Simulation summary

At the HSE level, TiTaSnS6 [Cm] (on the lattice of HfTaSnS6) shows a calculated band-gap energy of 0.00 eV.